MgV2O4 (C2/c, monoclinic)
functional: r2SCAN+U
elastic stiffness constant C11: 251 GPa
elastic stiffness constant C12: 157 GPa
elastic stiffness constant C13: 149 GPa
elastic stiffness constant C22: 257 GPa
elastic stiffness constant C23: 152 GPa
elastic stiffness constant C33: 251 GPa

Mg2AgZnGa (P2_1/m, monoclinic)
functional: r²SCAN
elastic stiffness constant C11: 79.8 GPa
elastic stiffness constant C12: 45.2 GPa
elastic stiffness constant C13: 53.2 GPa
elastic stiffness constant C22: 114 GPa
elastic stiffness constant C23: 41.0 GPa
elastic stiffness constant C33: 116 GPa

LaYRhAg (F-43m, cubic)
functional: r²SCAN
elastic stiffness constant C11: 121 GPa
elastic stiffness constant C12: 62.0 GPa
elastic stiffness constant C44: 10.8 GPa

Ba2CdB6O12 (R-3)
functional: r²SCAN
elastic stiffness constant C11: 165 GPa
elastic stiffness constant C12: 56.4 GPa
elastic stiffness constant C13: 33.5 GPa
elastic stiffness constant C33: 62.7 GPa
elastic stiffness constant C44: 12.0 GPa
elastic stiffness constant C14: -7.6 GPa

C14H4S12 (P-1, triclinic)
functional: r2SCAN+rVV10
elastic stiffness constant C44: 10.9 GPa
elastic stiffness constant C55: 9.5 GPa
elastic stiffness constant C66: 10.5 GPa
elastic stiffness constant C14: 2.5 GPa
elastic stiffness constant C15: -10.4 GPa
elastic stiffness constant C16: -1.1 GPa

MnCoB3 (Cmcm, orthorhombic)
functional: r²SCAN
elastic stiffness constant C44: 196 GPa
elastic stiffness constant C55: 141 GPa
elastic stiffness constant C66: 160 GPa

Zn2Sn2SbP3 (C2)
functional: r2SCAN+rVV10
elastic stiffness constant C44: 50.3 GPa
elastic stiffness constant C55: 34.8 GPa
elastic stiffness constant C66: 49.6 GPa
elastic stiffness constant C15: -11.9 GPa
elastic stiffness constant C25: 0.0 GPa
elastic stiffness constant C35: 11.6 GPa

SeF (P1, triclinic)
functional: r2SCAN+rVV10
elastic stiffness constant C44: 4.4 GPa
elastic stiffness constant C55: 11.1 GPa
elastic stiffness constant C66: 3.9 GPa
elastic stiffness constant C14: 0.0 GPa
elastic stiffness constant C15: -1.8 GPa
elastic stiffness constant C16: 0.8 GPa

CaLa2GeN (P4/mmm, tetragonal)
functional: r²SCAN
elastic stiffness constant C11: 156 GPa
elastic stiffness constant C12: 35.9 GPa
elastic stiffness constant C13: 36.5 GPa
elastic stiffness constant C33: 130 GPa
elastic stiffness constant C44: 46.0 GPa
elastic stiffness constant C66: 33.8 GPa

Sr6S5 (C2/m)
functional: r2SCAN+rVV10
elastic stiffness constant C11: 83.5 GPa
elastic stiffness constant C12: 23.1 GPa
elastic stiffness constant C13: 28.1 GPa
elastic stiffness constant C22: 83.7 GPa
elastic stiffness constant C23: 28.2 GPa
elastic stiffness constant C33: 78.7 GPa

Sc2SbSe (Pmmn)
functional: r²SCAN
elastic stiffness constant C11: 117 GPa
elastic stiffness constant C12: 51.1 GPa
elastic stiffness constant C13: 42.7 GPa
elastic stiffness constant C22: 144 GPa
elastic stiffness constant C23: 55.8 GPa
elastic stiffness constant C33: 122 GPa

Co2PtSn4 (R-3m, rhombohedral)
functional: r²SCAN
elastic stiffness constant C11: 149 GPa
elastic stiffness constant C12: 77.1 GPa
elastic stiffness constant C13: 74.7 GPa
elastic stiffness constant C33: 195 GPa
elastic stiffness constant C44: 77.2 GPa
elastic stiffness constant C14: -4.2 GPa

RhSi3As2 (P1, triclinic)
functional: r²SCAN
elastic stiffness constant C44: 68.9 GPa
elastic stiffness constant C55: 97.8 GPa
elastic stiffness constant C66: 96.5 GPa
elastic stiffness constant C14: 4.8 GPa
elastic stiffness constant C15: 4.6 GPa
elastic stiffness constant C16: -16.7 GPa

Sr2AgSi2 (C2/m, monoclinic)
functional: r²SCAN
elastic stiffness constant C44: 37.1 GPa
elastic stiffness constant C55: 30.1 GPa
elastic stiffness constant C66: 30.8 GPa
elastic stiffness constant C15: -12.3 GPa
elastic stiffness constant C25: 2.3 GPa
elastic stiffness constant C35: -14.9 GPa

YZr5In6 (Immm, orthorhombic)
functional: r²SCAN
elastic stiffness constant C44: 76.6 GPa
elastic stiffness constant C55: 46.7 GPa
elastic stiffness constant C66: 76.9 GPa

Er2Al (Pnma, orthorhombic)
functional: r²SCAN
elastic stiffness constant C44: 43.5 GPa
elastic stiffness constant C55: 25.4 GPa
elastic stiffness constant C66: 46.7 GPa

Gd2Cl3 (C2/m, monoclinic)
functional: r2SCAN+rVV10
elastic stiffness constant C11: 56.0 GPa
elastic stiffness constant C12: 15.7 GPa
elastic stiffness constant C13: 19.9 GPa
elastic stiffness constant C22: 67.8 GPa
elastic stiffness constant C23: 25.7 GPa
elastic stiffness constant C33: 68.3 GPa

V7Sb3O24 (P1, triclinic)
functional: r2SCAN+U
elastic stiffness constant C24: -2.8 GPa
elastic stiffness constant C25: -0.8 GPa
elastic stiffness constant C26: 0.1 GPa
elastic stiffness constant C34: -2.4 GPa
elastic stiffness constant C35: 0.9 GPa
elastic stiffness constant C36: 0.2 GPa

Fe2(PO4)3 (R-3c, rhombohedral)
functional: r2SCAN+U
elastic stiffness constant C11: 148 GPa
elastic stiffness constant C12: 83.0 GPa
elastic stiffness constant C13: 71.7 GPa
elastic stiffness constant C33: 82.1 GPa
elastic stiffness constant C44: 51.2 GPa
elastic stiffness constant C14: -9.9 GPa

WRhB (Cmcm, orthorhombic)
functional: r²SCAN
elastic stiffness constant C44: 196 GPa
elastic stiffness constant C55: 223 GPa
elastic stiffness constant C66: 167 GPa

Zr3Fe8Ge (R3m, rhombohedral)
functional: r²SCAN
elastic stiffness constant C11: 253 GPa
elastic stiffness constant C12: 102 GPa
elastic stiffness constant C13: 88.2 GPa
elastic stiffness constant C33: 259 GPa
elastic stiffness constant C44: 60.0 GPa
elastic stiffness constant C14: -10.2 GPa

KLa5V2O13 (C2/m)
functional: r²SCAN
elastic stiffness constant C46: 3.5 GPa

NbPt5 (Cmmm, orthorhombic)
functional: r²SCAN
elastic stiffness constant C11: 355 GPa
elastic stiffness constant C12: 223 GPa
elastic stiffness constant C13: 213 GPa
elastic stiffness constant C22: 355 GPa
elastic stiffness constant C23: 216 GPa
elastic stiffness constant C33: 350 GPa

Mg14HfSn (Amm2, orthorhombic)
functional: r²SCAN
elastic stiffness constant C44: 17.2 GPa
elastic stiffness constant C55: 19.7 GPa
elastic stiffness constant C66: 15.8 GPa

Ca3Mn3N5 (P-1, triclinic)
functional: r²SCAN
elastic stiffness constant C11: 165 GPa
elastic stiffness constant C12: 86.4 GPa
elastic stiffness constant C13: 54.4 GPa
elastic stiffness constant C22: 174 GPa
elastic stiffness constant C23: 72.3 GPa
elastic stiffness constant C33: 174 GPa

BaCa2Ag2 (Cmc21)
functional: r²SCAN
elastic stiffness constant C11: 30.0 GPa
elastic stiffness constant C12: 24.3 GPa
elastic stiffness constant C13: 22.7 GPa
elastic stiffness constant C22: 40.7 GPa
elastic stiffness constant C23: 18.2 GPa
elastic stiffness constant C33: 35.6 GPa

YO (R-3m)
functional: r²SCAN
elastic stiffness constant C11: 169 GPa
elastic stiffness constant C12: 67.0 GPa
elastic stiffness constant C13: 77.1 GPa
elastic stiffness constant C33: 263 GPa
elastic stiffness constant C44: 46.4 GPa
elastic stiffness constant C14: -9.4 GPa

Sr2Co3O8 (P-1, triclinic)
functional: r2SCAN+U
elastic stiffness constant C44: 25.1 GPa
elastic stiffness constant C55: 66.0 GPa
elastic stiffness constant C66: 63.8 GPa
elastic stiffness constant C14: -2.9 GPa
elastic stiffness constant C15: -5.9 GPa
elastic stiffness constant C16: -5.1 GPa

G-phase Ti6Ni16Ge7
functional: r²SCAN
elastic stiffness constant C11: 317 GPa
elastic stiffness constant C12: 138 GPa
elastic stiffness constant C44: 92.9 GPa

K2AgI3 (Pnma)
functional: r2SCAN+rVV10
elastic stiffness constant C44: 6.6 GPa
elastic stiffness constant C55: 8.4 GPa
elastic stiffness constant C66: 9.9 GPa

Ir4Zn2SnGe (P4/mmm, tetragonal)
functional: r²SCAN
elastic stiffness constant C11: 320 GPa
elastic stiffness constant C12: 179 GPa
elastic stiffness constant C13: 198 GPa
elastic stiffness constant C33: 284 GPa
elastic stiffness constant C44: 81.5 GPa
elastic stiffness constant C66: 132 GPa

Ba2Au4Ge3As (P-4m2, tetragonal)
functional: r²SCAN
elastic stiffness constant C11: 101 GPa
elastic stiffness constant C12: 56.6 GPa
elastic stiffness constant C13: 63.7 GPa
elastic stiffness constant C33: 108 GPa
elastic stiffness constant C44: 38.1 GPa
elastic stiffness constant C66: 25.8 GPa